First-principles data

ScSr₂O₄ in #139 was studied in GGA-PBEsol, where its shear modulus (Hill average) equals 51.23 GPa, its Young's modulus (Hill average) equals 132.9 GPa, its elastic constant C11 equals 207.6 GPa, its elastic constant C12 equals 39.22 GPa, its elastic constant C13 equals 70.72 GPa and its elastic constant C33 equals 211.9 GPa.
Hg₂Cd₂SeTe₃ in #25 was studied in Stillinger-Weber (force field), where its shear modulus (Hill average) equals 18.43 GPa, its Young's modulus (Hill average) equals 48.61 GPa, its Poisson's ratio (Hill average) equals 0.319, its longitudinal speed of sound in a polycrystal equals 3.146 km/s, its transverse speed of sound in a polycrystal equals 1.623 km/s and its elastic Debye temperature equals 169.9 K.
PbSnSSe in #8 was studied in GGA-PBEsol, where its shear modulus (Hill average) equals 29.15 GPa, its Young's modulus (Hill average) equals 73.20 GPa, its highest zone-centre vibration of the computed cell equals 205.0 cm⁻¹, its energy of mixing from Pb2SSe and Sn2SSe in the C2/m structure equals 2.691 meV/atom, its Poisson's ratio (Hill average) equals 0.255 and its longitudinal speed of sound in a polycrystal equals 3.569 km/s.
Within SevenNet-0 (machine-learned potential), TaRh4Al5 in P4/mmm is found to have a shear modulus (Hill average) of 42.74 GPa, a Young's modulus (Hill average) of 119.8 GPa, an elastic constant C11 of 232.3 GPa, an elastic constant C12 of 187.2 GPa, an elastic constant C13 of 180.5 GPa and an elastic constant C33 of 256.2 GPa.
Within r²SCAN, Ti₂PbCaO₆ in #38 is found to have a shear modulus (Hill average) of 50.19 GPa, a Young's modulus (Hill average) of 126.8 GPa, a Poisson's ratio (Hill average) of 0.263, a longitudinal speed of sound in a polycrystal of 5.216 km/s and a transverse speed of sound in a polycrystal of 2.957 km/s.
Within PET-OMAD-S+D3(BJ) (machine-learned potential), Ga₅NP₄ in #160 is found to have a shear modulus (Hill average) of 46.99 GPa, a Young's modulus (Hill average) of 120.7 GPa, an elastic constant C11 of 158.0 GPa, an elastic constant C12 of 61.31 GPa, an elastic constant C13 of 51.96 GPa and an elastic constant C33 of 195.6 GPa.
Within MACE-MPA-0 (machine-learned potential), V₃Zr₃C₂N₄ in #156 is found to have a shear modulus (Hill average) of 121.0 GPa, a Young's modulus (Hill average) of 311.5 GPa, an elastic constant C11 of 388.0 GPa, an elastic constant C12 of 156.6 GPa, an elastic constant C13 of 178.4 GPa and an elastic constant C33 of 390.5 GPa.
VTaN₂ in #157 was studied in GGA-PBEsol, where its shear modulus (Hill average) equals 178.3 GPa, its Young's modulus (Hill average) equals 448.6 GPa, its elastic constant C11 equals 525.9 GPa, its elastic constant C12 equals 223.3 GPa, its elastic constant C13 equals 150.4 GPa and its elastic constant C33 equals 684.7 GPa.
In2GaAl2P5 in I-4m2 was studied in MACE-MPA-0 (machine-learned potential), where its shear modulus (Hill average) equals 38.68 GPa, its Young's modulus (Hill average) equals 100.5 GPa, its elastic constant C11 equals 144.1 GPa, its elastic constant C12 equals 41.10 GPa, its elastic constant C13 equals 66.30 GPa and its elastic constant C33 equals 112.4 GPa.
Within PET-MAD-S 1.6 (machine-learned potential), In₃NaP₂Te₂ in #115 (remark: doubtful: the cell is unstable against strain in DFT) is found to have a shear modulus (Hill average) of 10.21 GPa, a Young's modulus (Hill average) of 28.18 GPa, an elastic constant C11 of 75.48 GPa, an elastic constant C12 of 14.47 GPa, an elastic constant C13 of 28.91 GPa and an elastic constant C33 of 58.02 GPa.
Pd₈Zr in #139 was studied in EAM (force field), where its shear modulus (Hill average) equals 34.52 GPa, its Young's modulus (Hill average) equals 96.29 GPa, its elastic constant C11 equals 215.2 GPa, its elastic constant C12 equals 104.7 GPa, its elastic constant C13 equals 139.9 GPa and its elastic constant C33 equals 172.2 GPa.
Within PET-MAD-S 1.6 (machine-learned potential), LaCaS₂ in #123 is found to have a shear modulus (Hill average) of 40.20 GPa, a Young's modulus (Hill average) of 102.4 GPa, an elastic constant C11 of 126.4 GPa, an elastic constant C12 of 73.05 GPa, an elastic constant C13 of 30.39 GPa and an elastic constant C33 of 157.0 GPa.